DFT results

| formula | symmetry | system | functional | remark | result |
|---|---|---|---|---|---|
| rhombohedral GaInO4Zn | R3m | Fe(i), ordered structure, charge state +3, 5 unpaired electrons, phonon-carrier scattering neglected, directionally averaged | PBEsol (partly with r2SCAN force constants) + T-matrix and Boltzmann transport | the same calculation in r2SCAN missed its lab check on dopants that give free carriers; the defect's scattering is probably a little low; leaves out scattering by the defect's spin or reorientation; the real, disordered material conducts heat much less well | concentration of defects at which the phonon thermal conductivity at room temperature falls by 10% 1.2e+19 cm^-3; concentration of defects at which the phonon thermal conductivity at room temperature falls by 50% 2.6e+20 cm^-3 |
| Cu2O(100) surface bearing 5.6 bridging OH groups per nm², representing the native oxide of copper | - | reaction O-H* + Ru(C6H6)(chd) → O-Ru(chd)(C6H6·H)* (Ru(C6H6)(chd) = (benzene)(1,3-cyclohexadiene)ruthenium), 1.43 nm² periodic slab, gas held at 10 Pa | transition-state theory on r2SCAN+rVV10 | this method missed its lab check on sticking probabilities; a lower path may exist; the product can fall back, so it assumes a further step that takes 1 s; with estimated vibrations | common logarithm of the net per-site reaction rate in s⁻¹ at 150 °C, competition from other reactions ignored -15.9; common logarithm of the net per-site reaction rate in s⁻¹ at 250 °C, competition from other reactions ignored -15.5; common logarithm of the net per-site reaction rate in s⁻¹ at 350 °C, competition from other reactions ignored -15.1; common logarithm of the net per-site reaction rate in s⁻¹ at 450 °C, competition from other reactions ignored -14.8 |
| gas-phase dissociation MoCl2(NCMe)2 → MoCl2(NCMe) + MeCN | - | NCMe: acetonitrile | B2GP-PLYP-D3(BJ)//ωB97X-D3(BJ) | not checked against measurements | dissociation energy at 0 K 0.64 eV |
| HCOOH on Rh(111) with 3.0 preadsorbed CH2CHCH2 per nm² | - | cell cross-section 1.01 nm^2 | r2SCAN+rVV10//rev-vdW-DF2 | the same calculation in rev-vdW-DF2 missed its lab check on clean surfaces; the slab's lower magnetic state isn't used | energy of adsorption (negative = exothermic) -0.74 eV |
| dissociation of adsorbed Ru(OH) into adsorbed RuO and H on Ru(10-15) | - | - | harmonic transition-state theory on optB88-vdW//rev-vdW-DF2 | the same calculation in rev-vdW-DF2 missed its lab check on barriers | log10 of the rate constant of the forward reaction in s⁻¹ at 200 °C 3.8; log10 of the rate constant of the forward reaction in s⁻¹ at 300 °C 5.5; log10 of the rate constant of the forward reaction in s⁻¹ at 400 °C 6.7; log10 of the backward rate constant in site⁻¹ s⁻¹ at 300 °C and unit coverages 1.2 |
| AlN(10-10), with one OH on each top Al and one H on each top N, after adsorbing 1.1 HF per nm² | - | 0.93 nm^2 surface supercell | HSE06//r2SCAN+rVV10 | a rebuilt layer, which a real surface needn't reach; the starting surface has a lower form | HOMO level of the slab's upper half relative to vacuum -6.06 eV; lowest empty level of the top half of the slab, measured from vacuum -1.02 eV |
| CoSi2 | Fm-3m | Ga on Si's site | r²SCAN | not checked against measurements | E_f − E_f,min for Ga sites, Co-rich limit bounded by zero native defect formation energy 0.00 eV; E_f − E_f,min for Ga sites, Si-rich limit bounded by zero native defect formation energy 0.38 eV; relative formation energy of Ga (most stable site = 0) at chemical potentials midway between the two limits 0.00 eV |
| gaseous MoCl2I | - | name: dichloroiodomolybdenum | ωB97M-V//ωB97X-D3(BJ) | - | Mo(4d) character of the hole left by vertical ionisation 54 %; I(5p) character of the hole left by vertical ionisation 38 %; Cl(3p) character of the hole left by vertical ionisation 7 %; r.m.s. radius of the orbital that loses an electron on vertical ionisation 1.9 Å |
| EtCOOH adsorbed on dried amorphous SiO2, with strained, exposed Si and 1.4 free OH per nm² | - | molecular adsorbate, areal density 0.69 nm⁻² | r2SCAN+rVV10 | this method missed its lab check; one small patch, and a learned potential made the glass; the surface is metastable, as it has a lower form; at best metastable, as a reacted form is lower in r2SCAN+rVV10 | adsorption energy, defined as E(adsorbate/surface) − E(surface) − E(free adsorbate) -1.66 eV |
| layered hexagonal (held flat) Ga0.75Sc0.25N with Gd on 16.7% of the cation sites | - | stress-free, one quasi-random Ga28Sc12Gd8N48 cell | r2SCAN+rVV10 | not checked against measurements | energy above the wurtzite phase 180.9 meV per formula unit |
| LuSi | Cmcm | Si on Lu's site paired with one Lu vacancy | r2SCAN + transition-state theory with r2SCAN vibrations | this method missed its lab check on diffusion in compounds; its lowest form is 2 × Lu vacancy plus Si interstitial; a lower path may exist | log10(D_defect,a / cm² s⁻¹) at 300 °C -17.2 |
| amorphous HfO2 surface bearing 6.7 OH groups per nm² | - | reaction Hf(NMe2)4 → HfC8H24N4(H)* (in which the surface's O-H bond parts, with what it took from the surface in brackets; Hf(NMe2)4 = tetrakis(dimethylamido)hafnium) at a full inhibitor layer of acetylacetone (enol) (bound by Hacac + OH* → C5H7O2* + H2O; 3.3 per nm²), simulation cell cross-section 1.19 nm² | optB88-vdW//r2SCAN+rVV10 | not checked against measurements; one patch of a glass that a learned potential made | transition-state energy relative to the separated reactants 0.13 eV; activation energy Ea referenced to the adsorbed state 1.14 eV; ETS(inhibited) − ETS(uninhibited), each at its best site 2.41 eV; energy change of reaction from isolated reactants to adsorbed products -0.72 eV |